First-principles data

We ran derived from a calculation of effective masses (r2SCAN on HSE06+D3's structure, without spin-orbit coupling) on monoclinic Lu2Br2Cl (C2/m, No. 12) and found that its r2SCAN limited electron DOS effective mass is 2.20 m_0.

We ran derived from a calculation of effective masses (r2SCAN on HSE06+D3's structure, without spin-orbit coupling) on Lu2CBr2 (R-3m) and found that its r2SCAN limited electron DOS effective mass is 1.23 m_0.